Calculated properties

compound	symmetry	method	result
Ca2GaNbO6	I4/m	GGA-PBEsol	lowest Γ-point phonon frequency excluding acoustic modes (imaginary reported as negative) -125.8 cm-1; ⟨ε∞⟩ 4.819; orientationally averaged refractive index in the long-wavelength limit 2.195; extraordinary minus ordinary refractive index 0.028
TiOsFeAl	F-43m	PET-OMat-S (machine-learned potential)	lowest Γ-point phonon frequency excluding acoustic modes (imaginary reported as negative) 179.9 cm-1
Y4AuHg	#123	GGA-PBEsol	lowest Γ-point phonon frequency excluding acoustic modes (imaginary reported as negative) 44.52 cm-1
AuAgS4	#13	PET-OMat-S (machine-learned potential)	lowest Γ-point phonon frequency excluding acoustic modes (imaginary reported as negative) 42.51 cm-1